Y₂InN₃ (yttrium indium nitride) in P3̄m1; GGA-PBE; D_calc: 6.534 g/cm3; ⟨d_NN⟩: 2.416 angstrom; lattice parameter along the a axis: 3.440 angstrom; c: 16.60 angstrom; ⟨d_NN⟩ (Y site, 6-fold coordination): 2.432 angstrom
B1 Ga1 N1 P1 in P6̄m2; PBE+D3(BJ); D_calc: 3.513 g/cm3; ⟨d_NN⟩: 1.848 angstrom; lattice parameter along the a axis: 3.202 angstrom; c: 6.684 angstrom; ⟨d_NN⟩ (Ga site, 3-fold coordination): 1.848 angstrom